Calculated properties

When AgCaLaTeO6 (F-43m) is calculated with PBE, the formation energy from the elements is -1.7 eV atom⁻¹.

We ran r²SCAN on HfTi3O8 (C2/m) (-1.5% uniaxial strain along [001]) and found that its directionally averaged hole effective mass (harmonic mean) is 2.513 m0, its ΔE vs. the undeformed cell is 1.174 meV atom⁻¹ and its uniaxial stress (tension positive) is -2.277 GPa.

We ran PBE+D3(BJ) on Janus SnSSe (P3m1) and found that its average electron effective mass is 0.32 m0.

When Pb2ZnN2 (I4/mmm, no. 139) (P = 5 GPa) is calculated with LDA, the atomic volume is 16 Å³/atom.